Simulation summary

Within r2SCAN+rVV10, tricarbonyl(1,3-cyclohexadiene)ruthenium adsorbed on a full inhibitor layer of pyridine (bound by pyridine → pyridine*; 2.5 per nm²), less one molecule per cell, on bare Ru(0001) surface (cell footprint 1.57 nm²) (remark: not checked against measurements) is found to have a molecular adsorption energy (negative if bound) of -4.01 eV. Bis(diethylamino)silane adsorbed on a full inhibitor layer of (dimethylamino)trimethylsilane (bound by SiMe3(NMe2) + H* → SiC3H9* + C2H7N; 2.8 per nm²), less one molecule per cell, on a-SiO2 (4.1 OH/nm²) (cell footprint 1.45 nm²) was studied in ωB97M-V//r2SCAN+rVV10 (remark: not checked against measurements; one patch of a glass that a learned potential made; the slab has a lower form), where its molecular adsorption energy (negative if bound) equals -0.82 eV. Within optB88-vdW//r2SCAN+rVV10, tetrakis(dimethylamido)hafnium adsorbed on a full inhibitor layer of acetylacetone (enol) (bound by Hacac → C5H7O2* + ½ H2; 3.3 per nm²), less one molecule per cell, on bare Mo(110) surface (cell footprint 1.54 nm²) (remark: not checked against measurements) is found to have a molecular adsorption energy (negative if bound) of -0.99 eV. Within rev-vdW-DF2//r2SCAN+rVV10, MoO2Cl2 adsorbed on a full inhibitor layer of ethanol (bound by EtOH + OH* → C2H5O* + H2O; 4.1 per nm²), less one molecule per cell, on a-TiO2 (4.1 OH/nm²) (cell footprint 1.46 nm²) (remark: not checked against measurements; one patch of a glass that a learned potential made) is found to have a molecular adsorption energy (negative if bound) of -1.20 eV. Within ωB97M-V//r2SCAN+rVV10, Mo(CO)6 adsorbed on a full inhibitor layer of 1,2,4-triazole (bound by triazole + NH2* → C2H2N3* + NH3; 3.4 per nm²) on amorphous Si3N4 with 4.3 NH2 and 4.3 NH per nm² (1.16 nm² cell) (remark: not checked against measurements; one patch of a glass that a learned potential made; the slab has a lower form) is found to have a molecular adsorption energy (negative if bound) of -0.75 eV. MoCl5 adsorbed on a full inhibitor layer of butylphosphonic acid (bound by BuPO3H2 + OH* → PC4H10O3* + H2O; 4.7 per nm²), less one molecule per cell, on a-Ta2O5 (4.7 OH/nm²) (cell footprint 1.27 nm²) was studied in rev-vdW-DF2//r2SCAN+rVV10 (remark: not checked against measurements; includes a rearrangement of the surface; one patch of a glass that a learned potential made; the reference layer relaxed to a lower form; the slab has a lower form), where its molecular adsorption energy (negative if bound) equals -0.94 eV. Tetrakis(dimethylamido)zirconium adsorbed on a full inhibitor layer of acetic acid (bound by AcOH → C2H3O2* + ½ H2; 7.4 per nm²) on bare W(110) surface (cell footprint 1.48 nm²) was studied in r2SCAN+rVV10 (remark: not checked against measurements), where its molecular adsorption energy (negative if bound) equals -0.61 eV. (2,4-dimethylpentadienyl)(ethylcyclopentadienyl)ruthenium adsorbed on a full inhibitor layer of ethanol (bound by EtOH → C2H5O* + ½ H2; 6.7 per nm²), less one molecule per cell, on clean TiN (100) facet (cell footprint 1.78 nm²) was studied in rev-vdW-DF2//r2SCAN+rVV10 (remark: not checked against measurements), where its molecular adsorption energy (negative if bound) equals -0.61 eV.